First-principles data

1. TiMnGe (P-62m): r2SCAN DOS(E_F) 0.36 per eV per atom
2. Ba-Sn-Bi compound BaSn2Bi (Cmcm): r2SCAN+rVV10 DOS(E_F) 0.32 per eV per atom
3. Zr-Pd-Zn compound ZrPd2Zn2 (C2/m): r2SCAN DOS(E_F) 0.42 per eV per atom
4. Ce-Ni-Sn compound Ce2Ni2Sn (Immm): r2SCAN DOS(E_F) 1.20 per eV per atom
5. Sr-Ir-Cu compound Sr3IrCu (Pmmn): r2SCAN DOS(E_F) 0.27 per eV per atom
6. Nd3Ni13B2 (P6/mmm): r2SCAN DOS(E_F) 0.52 per eV per atom
7. Ti2Ta4Al3C3 (titanium tantalum aluminum carbide) (C2/c): r2SCAN DOS(E_F) 0.32 per eV per atom
8. La2Au3As3 (lanthanum gold arsenide) (P63/mcm): r2SCAN+rVV10 DOS(E_F) 0.053 per eV per atom